Computed values

Sr2V0.467Co0.533O4 [I4/mmm], random mixed crystal / r²SCAN+U (remark: One of its two starts of the spins gave no result, and may have been far lower, so its energies are only upper limits) / mean magnitude of m_s(Co) inside atomic spheres 2.93 μB / mean magnitude of m_s(O) inside atomic spheres 0.09 μB
Sr3V1.25Ti0.75O7 [I4/mmm], random mixed crystal / r²SCAN+U / mean magnitude of m_s(V) inside atomic spheres 0.75 μB
Mn0.222Pd0.778NiAs [P-62m], random mixed crystal / r2SCAN / mean magnitude of m_s(Mn) inside atomic spheres 3.66 μB / mean magnitude of m_s(Ni) inside atomic spheres 0.06 μB
Cr0.25Ni0.75Si [P213], random mixed crystal / r2SCAN / mean magnitude of m_s(Cr) inside atomic spheres 0.65 μB
YTi0.125Al0.875O3 [Pnma], random mixed crystal / r²SCAN+U / mean magnitude of m_s(Ti) inside atomic spheres 0.66 μB
Ni0.25Zn0.75WO4 [P2/c], random mixed crystal / r²SCAN+U / mean magnitude of m_s(Ni) inside atomic spheres 1.71 μB
Ga0.875Fe0.125P [F-43m], random mixed crystal / r2SCAN (remark: HSE06's gap comes out narrower than the semilocal one, so one of them is wrong) / mean magnitude of m_s(Fe) inside atomic spheres 3.38 μB
CuW0.125Mo0.875O4 [P-1], random mixed crystal / r2SCAN / mean magnitude of m_s(Cu) inside atomic spheres 0.66 μB
Fe0.75La0.25Pd3 [Pm-3m], random mixed crystal / r2SCAN / mean magnitude of m_s(Fe) inside atomic spheres 3.61 μB / mean magnitude of m_s(Pd) inside atomic spheres 0.25 μB
Gd0.25Y0.75NbO4 [C2/c], random mixed crystal / r2SCAN / mean magnitude of m_s(Gd) inside atomic spheres 6.88 μB
Fe0.467Co0.533Ti2S4 [C2/m], random mixed crystal / r2SCAN (remark: One of its two starts of the spins gave no result, and may have been far lower, so its energies are only upper limits) / mean magnitude of m_s(Co) inside atomic spheres 1.87 μB / mean magnitude of m_s(Fe) inside atomic spheres 3.02 μB / mean magnitude of m_s(Ti) inside atomic spheres 0.35 μB
La2NiPt0.25Ti0.75O6 [P21/c], random alloy / r²SCAN+U / mean magnitude of m_s(Ni) inside atomic spheres 1.68 μB
Ni0.625Mg0.375WO4 [P2/c], random mixed crystal / r²SCAN+U / mean magnitude of m_s(Ni) inside atomic spheres 1.71 μB
Al2.5Fe1.5C3 [R-3m], random mixed crystal / r2SCAN / mean magnitude of m_s(Fe) inside atomic spheres 2.65 μB / mean magnitude of m_s(C) inside atomic spheres 0.05 μB
GdV0.5Al0.5O3 [Pnma], random mixed crystal / r²SCAN+U / mean magnitude of m_s(Gd) inside atomic spheres 6.85 μB / mean magnitude of m_s(V) inside atomic spheres 1.48 μB
Co0.75Zn0.25PtF6 [R-3], random mixed crystal / r²SCAN+U / mean magnitude of m_s(Co) inside atomic spheres 2.64 μB
Ga0.875V0.125N [P63mc], random mixed crystal / r2SCAN / mean magnitude of m_s(V) inside atomic spheres 1.45 μB
Mg1.857Mn0.143Si [Fm-3m], random mixed crystal / r2SCAN / mean magnitude of m_s(Mn) inside atomic spheres 4.12 μB
Lu1.5Bi0.5Ru2O7 [Fd-3m], random mixed crystal / r2SCAN / mean magnitude of m_s(Ru) inside atomic spheres 1.12 μB
Ti3.667V1.333Te4 [I4/m], random mixed crystal / r2SCAN / mean magnitude of m_s(Ti) inside atomic spheres 1.00 μB / mean magnitude of m_s(V) inside atomic spheres 1.80 μB
YCr0.25P0.75O4 [I41/amd], random mixed crystal / r²SCAN+U / mean magnitude of m_s(Cr) inside atomic spheres 0.77 μB
V0.35Ti0.65O2 [Pnma], random alloy / r²SCAN+U / mean magnitude of m_s(V) inside atomic spheres 0.78 μB
Co0.746Cu0.254 [Fm-3m], random mixed crystal / r2SCAN / mean magnitude of m_s(Co) inside atomic spheres 1.94 μB / mean magnitude of m_s(Cu) inside atomic spheres 0.05 μB
La3Ir0.125Ta0.875O7 [Cmcm], random mixed crystal / r2SCAN (remark: The cell didn't keep the structure that is given, since the atoms of one kind of site moved 0.14 Å together, so its values are those of a distorted form) / mean magnitude of m_s(Ir) inside atomic spheres 0.81 μB